Calculated properties

ZrPtCoAl in F-43m | HISS (remark: not the ground state) | average volume per atom: 15.6 Å³ per atom
yttrium hafnate in No. 12 | MACE-MPA-0 (machine-learned potential) | formation energy from the elements: -3.67 eV atom⁻¹
NiAs-type palladium monotelluride, -2.25% uniaxial strain along [0001] | PET-OMat-S (machine-learned potential) | E(ε) − E(0): 3.286 meV/atom | applied uniaxial stress (σ > 0 for tension): -2.193 GPa
La2N in No. 123 | r²SCAN | average DOS within approximately ±0.2 eV of the Fermi level: 0.783 states/eV per atom | average band velocity magnitude at EF: 4.528 10⁵ m/s | intraband plasma frequency ωp (isotropic average): 4.840 eV | Drude ħω_p (ab-plane component): 5.036 eV | intraband plasma frequency ωp (E ∥ c): 4.424 eV | ρ × λ (directional average): 11.55 10⁻¹⁶ Ω m²
ZnCoZr in No. 63 | HISS | θD from elastic constants: 402.4 K
AlGaTi in No. 187 | GGA-PBEsol | basal-plane resistivity scaling figure of merit (ρ0λ): 15.36 10⁻¹⁶ Ω m² | ρλ along the c-axis: 7.514 10⁻¹⁶ Ω m²
ordered Ta0.5Nb2.5Fe in No. 139 | PET-OMat-S (machine-learned potential) | softest optical mode frequency at q = 0 (negative if unstable): 116.4 cm^-1
Ti2Hf2O in No. 164, on the lattice of Hf2Zr2O | GGA-PBEsol | softest optical mode frequency at q = 0 (negative if unstable): 57.13 cm^-1